Simulation summary

When a substitutional tellurium impurity at the bromine site ($\mathrm{Te_{Br}}$) (site 2 of 4) in hafnium zirconium bromide HfZrBr$_8$ (P2, monoclinic) (1 in 32) is calculated with r2SCAN+D3(BJ) (remark: doubtful: it includes the strain energy of another functional's geometry), the substitutional energy is 2.75 eV.

We ran SevenNet-0+D3(BJ) (machine-learned potential) on a substitutional carbon impurity at the nitrogen site ($\mathrm{C_{N}}$) (site 5 of 6) in scandium indium aluminum nitride ScInAlN$_3$ (P3m1, trigonal) (1 in 24) and found that its substitutional energy is 3.55 eV.

When a substitutional zirconium impurity at the hafnium site ($\mathrm{Zr_{Hf}}$) in C14 HfAl$_2$ (1 in 12) is calculated with DFT-PBEsol, the substitutional energy is -0.29 eV.

When a substitutional iron impurity at the nickel site ($\mathrm{Fe_{Ni}}$) in NiAl intermetallic (P4/mmm, tetragonal) (under -1% of biaxial strain in the (001) plane, 1 in 16) is calculated with PET-OMat-S (machine-learned potential), the substitutional energy is 0.67 eV.

When a substitutional bromine impurity at the selenium site ($\mathrm{Br_{Se}}$) (site 2 of 6) in a sheet of zirconium hafnium selenide Zr$_3$HfSe$_8$ (1 in 24) is calculated with PET-MAD-S 1.6 (machine-learned potential), the substitutional energy is -0.21 eV.

When Zn substituting for In in ScInSi2O7 (C2) (1 in 4) is calculated with DFT-PBEsol, the substitutional energy is 2.79 eV.

We ran RPBE on a substitutional germanium impurity at the aluminum site ($\mathrm{Ge_{Al}}$) in lead aluminum oxide PbAl$_2$O$_4$ (Ama2, orthorhombic) (1 in 12) (remark: doubtful: it includes the strain energy of another functional's geometry) and found that its substitutional energy is 5.70 eV.

When P substituting for O (site 1 of 2) in HfZrSi2O8 (I-4) (1 in 16) is calculated with DFT-PBE, the substitutional energy is 7.90 eV.

When a substitutional boron impurity at the carbon site ($\mathrm{B_{C}}$) (5-fold site) in hafnium carbide HfC (P6$_3$mc, hexagonal) (1 in 16) is calculated with PET-OMat-S (machine-learned potential), the substitutional energy is 1.89 eV.

When a substitutional gallium impurity at the silicon site ($\mathrm{Ga_{Si}}$) (next to 3 C and 1 Si) in Ge$_3$Si$_3$C$_2$ (R3m, rhombohedral) (1 in 12) is calculated with PW91 (remark: doubtful: it includes the strain energy of another functional's geometry), the substitutional energy is -0.70 eV.

When a substitutional lead impurity at the indium site ($\mathrm{Pb_{In}}$) (next to 1 P and 3 Sb) in In$_2$PSb (R3m, rhombohedral) (1 in 14) is calculated with PET-MAD-S 1.6 (machine-learned potential), the substitutional energy is 0.96 eV.

We ran DFT-PBE on a substitutional lead impurity at the silver site ($\mathrm{Pb_{Ag}}$) in strontium silver arsenide SrAgAs (P6$_3$/mmc, hexagonal) (1 in 8) (remark: doubtful: it includes the strain energy of another functional's geometry) and found that its substitutional energy is 1.60 eV.

We ran PBE+D3(BJ) on a substitutional iodine impurity at the sulfur site ($\mathrm{I_{S}}$) in GeSSe (P3m1, trigonal) (1 in 9) and found that its substitutional energy is -0.24 eV.

We ran DFT-PBE on a substitutional tin impurity at the indium site ($\mathrm{Sn_{In}}$) (next to 3 As and 1 P) in In$_2$PAs (P3m1, trigonal) (1 in 18) (remark: doubtful) and found that its substitutional energy is 0.62 eV.

When a substitutional tin impurity at the zinc site ($\mathrm{Sn_{Zn}}$) in Li$_3$Zn intermetallic (Fm-3m, cubic) (1 in 8) is calculated with DFT-r2SCAN, the substitutional energy is -1.49 eV.

We ran DFT-PBE on Ga substituting for Si (next to 4 Si) in SiGe (P-6m2) (1 in 36) (remark: doubtful) and found that its substitutional energy is 0.03 eV.